DFT results

At the PBEsol level, Cu₅Si in P-62m shows a calculated band gap of 0.00 eV.
At the MACE-MPA-0+D3(BJ) (machine-learned potential) level, AlTe in R3m (pressure: 1.5 GPa) shows a cell volume per atom of 29.0 A^3/atom.
According to r2SCAN, Co₂Si in P-62m (remark: without LO-TO splitting) has a highest Γ-point phonon frequency of 525 cm⁻¹.
At the SevenNet-l3i5+D3(BJ) (machine-learned potential) level, Mo₃Se₄Te₄W in P3m1 (under +2.25% shear between [1-100] and [11-20]) (remark: without LO-TO splitting) shows a highest Γ-point phonon frequency of 327 cm⁻¹.
At the EAM (force field) level, PdTa₂ in I4/mcm shows a cell volume per atom of 18.0 A^3/atom.
According to HSE06, Al₅AsInSb₅ in P3m1 (pressure: 6 GPa) has a calculated min. direct gap of 1.502 eV.
According to r²SCAN0, GaInO₄Zn in R3m ((0001) in-plane biaxial strain of -3%) has a calculated min. direct gap of 4.049 eV. Measurements on unstrained GaInO4Zn (R-3m) find a band gap of 3.5 eV (single crystal).
At the PET-OMAD-S (machine-learned potential) level, ordered Sc₀.₅In₀.₅N in Pmmm (remark: without LO-TO splitting) shows a highest Γ-point phonon frequency of 596 cm⁻¹.
According to r2SCAN, Ag2H6N2IBr in Pm has a highest Γ-point phonon frequency of the simulation cell of 3509 cm⁻¹ and an AgH₃NBr–AgH₃NI mixing energy (P21/m endmembers as reference) of 3.432 meV per atom.
According to r2SCAN, Br₄KTl₃ in Pm-3m has a reciprocal of the direction-averaged inverse hole effective mass of 0.422 m_e and a KBr–TlBr mixing energy (Fm-3m endmembers as reference) of -2.267 meV per atom.
According to LAK, GaN₃Sc₂ in C2/c has a calculated min. direct gap of 2.126 eV.
According to rVV10, Br₄CdV in C2/m has a net spin moment of 0.50 μB per atom.
According to r2SCAN, MgS in P3m1 has a lowest zone-centre optic mode frequency (negative when imaginary) of 48.60 cm⁻¹, a mean clamped-ion dielectric constant of 3.759, a n_∞ (orientational average) of 1.939 and an extraordinary minus ordinary refractive index of 0.014. Measurements on MgS (Fm-3m) find a refractive index of 2.268 (at 589 nm, 298 K). Measurements on MgS (rock-salt, Fm-3m) find an electronic permittivity of 5.11.
At the SOGGA level, Tl2ZrCl4Br2 in C2/m shows a mean clamped-ion dielectric constant of 4.126 and a n_∞ (orientational average) of 2.031.
According to r2SCAN, Hf2MoN3 in Immm has a DOS within ~0.2 eV of E_F of 0.343 states/eV per atom.
According to LDA, O1-NiO₂ (+0.75% strain applied along the [1-100] axis) has a total energy per atom referenced to zero strain of 0.505 meV per atom and a uniaxial stress (+ tensile, − compressive) of 2.508 GPa.
At the WC level, PdPtTi in P4/nmm shows a DOS within ~0.2 eV of E_F of 0.613 states/eV per atom.
At the r2SCAN level, BaKSb in F-43m (remark: doubtful) shows a reciprocal of the direction-averaged inverse hole effective mass of 1.188 m_e.
At the PET-OMat-S (machine-learned potential) level, Pb4Sn2SeTe5 in P3m1 shows a ΔH_f of -0.39 eV per atom.
At the PBEsol level, IrTiV₂ in F-43m shows a compression modulus of 232 GPa.
According to optB86b-vdW, FeZn₃Zr₂ in R-3m has a net spin moment of 0.00 μB per atom.
At the r2SCAN level, PdSiY₂ in Amm2 shows a ΔH_f of -0.92 eV per atom.
According to MGGAC, HgMgP₄Sn₂ in I-4 has a CBM effective mass of 0.14 m_e.
At the r2SCAN level, HfS₈Sn₂Zr in I-4m2 shows a reciprocal of the direction-averaged inverse hole effective mass of 0.893 m_e.
At the MACE-MPA-0+D3(BJ) (machine-learned potential) level, AsBaBiCaO₆ in R3 shows a ΔH_f of -2.17 eV per atom.
At the r2SCAN level, As₂BaMg₂ in I4/mmm shows a compression modulus of 45 GPa.
According to r²SCAN+rVV10, h-BN in P63/mmc (+1.2% biaxial strain in the (0001) plane) has a lowest zone-centre optic mode frequency (negative when imaginary) of 56.34 cm⁻¹.
According to WC, CY₂ electride has a DOS within ~0.4 eV of E_F of 0.825 states/eV per atom.
According to r²SCAN+SOC, EuMn₂Sb₂ in P3m1 has a DOS within ~0.2 eV of E_F of 0.795 states/eV per atom, a largest atomic spin magnetic moment of 6.490 μ_B and a largest magnitude of the atomic orbital moment μ_L of 0.236 μ_B.
At the PBEsol level, N₆Ti₂VZr₃ in P-3m1 (remark: without LO-TO splitting) shows a highest Γ-point phonon frequency of 577 cm⁻¹.
At the LDA level, CdSe₃Te₂Zn₄ in Imm2 shows a ΔH_f of -0.53 eV per atom.
According to PBEsol, AuIn₄Ni in P4/mmm has an electrical resistivity at 300 K of 6.3 μΩ-cm.